Computed values

crystal, case, theory, remark, result
a free-standing (001) film of 6 cation layers cut from polar orthorhombic (Pca21) ZrO2, "polar axis c, 1×2 cell, with 2 × (OH⁻ added on the positive face and H⁺ added on the negative face), doped with 1 Al for Zr and 1 F for O per 53 Å² cell, dopants in the outermost cation layer at the polarization's negative face", r2SCAN+rVV10, not checked against measurements, solution energy (taking up corundum and HF and giving off monoclinic ZrO2 and H2O) -1.404 eV per Al
free-standing (101) slab of tetragonal (P42/nmc) HfO2 with 6 cation layers, "indexed on a 3.6 × 3.6 × 5.2 Å cell, with 2 H2O taken up on each face, doped with 1 Al for Hf and 1 interstitial H per 45 Å² cell, dopants in the second cation layer at the face with the lower vacuum level before doping", one-shot HSE06 on r2SCAN+rVV10 orbitals and geometries, not checked against measurements; the doped film is only metastable, solution energy (taking up corundum and H2O and giving off monoclinic HfO2) 0.465 eV per Al